Computed values

DFT (r2SCAN) predicts that Y$_{3}$In (space group P6$_{3}$/mmc, #194) has an ε″ (interband, 0.5 eV) of 41, an ε″ (interband, 0.75 eV) of 28, an ε″ (interband, 1 eV) of 32, an ε″ (interband, 1.25 eV) of 27, an ε″ (interband, 1.5 eV) of 23 and an ε″ (interband, 2 eV) of 16.

r2SCAN with spin–orbit coupling predicts that Ag$_{6}$AtCl$_{5}$ (space group C2/m, #12) has a valence-band spin splitting of 0.00 meV, a linear spin-splitting coefficient for holes of 0.00 eV Å, a conduction-band spin splitting of 0.00 meV and a conduction-band spin-splitting coefficient α of 0.00 eV Å.

DFT (r2SCAN) predicts that ScZr$_{3}$In$_{4}$ (space group P4/mmm, #123) has an interband ε$_{2}$ averaged over 800–2500 nm of 21.

DFT (r2SCAN) predicts that NaYSi$_{2}$O$_{6}$ (space group C2/c, #15) has an average electron effective mass of 0.50 m_e.

hybrid DFT (HSE06) predicts that LiVCoGa (space group F-43m) has a theoretical E$_{g}$ (direct) of 1.35 eV and a theoretical band-gap energy (incl. SOC) of 1.33 eV.

DFT (r2SCAN) gives SrMg$_{2}$Cu$_{2}$Sn$_{2}$ (space group R-3m, #166) a Mg quadrupolar coupling constant C$_{Q}$ (absolute value) of 2.76 MHz, a position of the highest-frequency peak in the magnesium NQR spectrum of 0.827 MHz, an EFG tensor eigenvalue V$_{zz}$ for Cu of 3.46 ×10²¹ V/m², an asymmetry parameter of the electric field gradient at Cu of 0.00, a Cu quadrupolar coupling constant C$_{Q}$ (absolute value) of 18.4 MHz and a position of the highest-frequency peak in the copper NQR spectrum of 9.19 MHz.

DFT (r2SCAN) predicts that Pd$_{2}$ScF$_{8}$ (space group C2/m, #12) has a DOS at the Fermi level of 0.10 per eV per atom.

DFT (r2SCAN) gives V$_{4}$InC$_{3}$ (space group P6$_{3}$/mmc, #194) an unscreened free-carrier plasma energy ħω_p of 2.47 eV, a minimum principal-axis bare plasma energy ħω_p,min of 1.34 eV, a lowest bulk plasmon energy of 12.77 eV, a negative of the ratio of the real to the imaginary part of the permittivity at 633 nm of 0.06, an opaque-surface solar absorptance α$_{sol}$ of 43 % and a VLT (10 nm film) of 23 %.